Computed values

Task: estimate the HISS result for phosphorus substituting for selenium (P_Se) (site 2 of 3) in In4S3Se3 (space group Cm) (1 out of 9) (remark: doubtful).
Answer: theoretical max. energy gap near EF 1.617 eV

Task: estimate the PBEsol result for a (100)-oriented slab of Bi2CsF7 (~7 Å thick, indexed on the ordered crystal's axes).
Answer: length of lattice vector a 4.533 angstrom, cell length b 11.84 angstrom, average nearest-neighbour interatomic distance 2.312 angstrom and separation of the outermost nuclei along the surface normal 6.478 angstrom